Computed values

Crystal, Symmetry, Case, Functional, ΔHf [eV atom⁻¹]
Li₃NiCo₄O₈ (lithium nickel cobalt oxide), R3̄m, -, r2SCAN, -1.6
BeTe, Pnma, -, r2SCAN, -0.3
Ba-Rh compound Ba₈Rh₇, Pm3̄m, -, r2SCAN, 0.0
YAl₃C₃ (yttrium aluminum carbide), P6₃/mmc, -, r2SCAN, -0.4
Co-Rh compound Co₃Rh, P6₃/mmc, -, PBE, 0.0
K₃AlO₃ (potassium aluminum oxide), C2/m, -, r2SCAN, -2.2
Rb₃AlO₃ (rubidium aluminum oxide), C2/m, -, PBE, -1.9
Ba2CuHgO4, P4/mmm, -, HSE06, -1.7
OsNb₄N₃H₂, P6₃/mmc, no spin, r2SCAN, -0.8
LiHgZr₂Te₄ (lithium mercury zirconium telluride), P3̄m1, -, r2SCAN, -0.9
KSmP₂S₆, P2₁, -, PBE, -1.0
LiTlO (lithium thallium oxide), P3m1, -, rev-vdW-DF2, -1.2